DFT results

We ran transition-state theory on r2SCAN+rVV10 (no better than guessing on published processes) on the initial uptake of HfCl4 after the inhibitor butanal (100 Pa; a layer with a one-molecule gap in each cell wherever it stays) on clean Mo(110) vs. amorphous SiO₂ with 4.1 OH/nm² (precursor pressure of 10 Pa) (remark: this method missed its lab check on sticking probabilities; first steps on ideal surfaces, not a film's selectivity; one patch of a glass that a learned potential made; the limits are for a further step that takes 1 s or no time; the slab has a lower form; this approach missed its lab check on selectivity; uptake on Mo(110) may be too high) and found that its lower limit of log10 of the uptake rate on Mo(110) over that on SiO2 (150 °C) is -10.7, its lower limit of log10 of the uptake rate on Mo(110) over that on SiO2 (250 °C) is -11.9, its lower limit of log10 of the uptake rate on Mo(110) over that on SiO2 (350 °C) is -12.7, its upper limit of log10 of the uptake rate on Mo(110) over that on SiO2 (150 °C) is -7.7, its upper limit of log10 of the uptake rate on Mo(110) over that on SiO2 (250 °C) is -7.0 and its upper limit of log10 of the uptake rate on Mo(110) over that on SiO2 (350 °C) is -6.5.